At the MACE-MPA-0 (machine-learned potential) level, cubic ordered Mg0.25Hg0.75Te (space group P-43m) shows an E_f of -0.36 eV/atom.
At the HSE06 level, monoclinic PtPd2K2Te4 (space group C2/m) shows an E_f of -0.80 eV/atom.
At the SevenNet-l3i5 (machine-learned potential) level, rhombohedral La2B (space group R-3m) shows an E_f of 0.14 eV/atom.
According to HSE06, tetragonal Cu2Zr3 (space group I4/mmm) has an E_f of -0.07 eV/atom.
According to mBEEF, hexagonal InTi4SiC2 (space group P-6m2) (remark: doubtful: it includes the strain energy of another functional's geometry) has an E_f of -0.79 eV/atom.
According to r2SCAN, tetragonal SnPt6Mg (space group P4/mmm) has an E_f of -0.52 eV/atom.
At the RPA@r2SCAN level, trigonal AlMoN2 (space group P3m1) shows an E_f of -0.62 eV/atom.
According to PBEsol, Cd6SeS3Te2 (space group C2) has an E_f of -0.52 eV/atom.
According to LDA, tetragonal CdZn2BeSe4 (space group P-42m) (remark: doubtful: it includes the strain energy of another functional's geometry) has an E_f of -0.62 eV/atom.
According to HSE06, rhombohedral AlSc2Y2N5 (space group R3m) has an E_f of -1.69 eV/atom.
At the SCAN level, cubic AgPt4Ca (space group F-43m) (remark: doubtful: it includes the strain energy of another functional's geometry) shows an E_f of -0.65 eV/atom.
According to PBEsol, rhombohedral ordered Sc0.6In0.2Ga0.2N (space group R3m) has an E_f of -1.20 eV/atom.